Simulation summary

amorphous As$_{2}$Se$_{3}$ network, reaction Se-Se + H2O → Se-OH + H-Se of one molecule with one Se-Se bond, at one 2.36 Å bond picked for a low product, with the attacked Se bonded to 1 Se and 1 As, and the leaving Se to 1 Se and 1 As at an angle of 108° to the bond; PBE0-D3(BJ) on r2SCAN+rVV10 geometries (remark: not checked against measurements; a learned potential made the glass); pre-reactive complex energy relative to the separated reactants (free molecule and empty glass): -0.50 eV
metathesis reaction WBr5(g) + SiH3N(CH3)2(g) → W(N(CH3)2)Br4(g) + SiH3Br(g); transition-state theory with Eckart tunneling on PW6B95-D3(BJ)//ωB97X-D3(BJ) (ωB97X-V for some structures) (remark: not checked against measurements; overstated, as the saddle lies below the reactants; strong spin-orbit coupling is left out); log10(k$_{∞}$/cm³ molecule⁻¹ s⁻¹) at 100 °C: -17.4; log10(k$_{∞}$/cm³ molecule⁻¹ s⁻¹) at 200 °C: -17.3; log10(k$_{∞}$/cm³ molecule⁻¹ s⁻¹) at 300 °C: -17.2; log10(k$_{∞}$/cm³ molecule⁻¹ s⁻¹) at 400 °C: -17.1